According to rev-vdW-DF2, CH$_{3}$I(ads) → CH$_{3}$(ads) + I(ads) on the Mo(110) surface (remark: not checked against measurements) has a ΔE$_{r}$ (each adsorbed species calculated separately) of -2.24 eV.
At the r²SCAN+rVV10//rev-vdW-DF2 level, detachment of the C(CHCH$_{3}$)CHCHCHCH ring from Ir(cyclo[C(CHCH$_{3}$)CHCHCHCH])* on Ir(111), with both the ring and Ir remaining adsorbed (remark: this method puts whole depositions too far uphill) shows a ΔE$_{r}$ (each adsorbed species calculated separately) of -0.05 eV.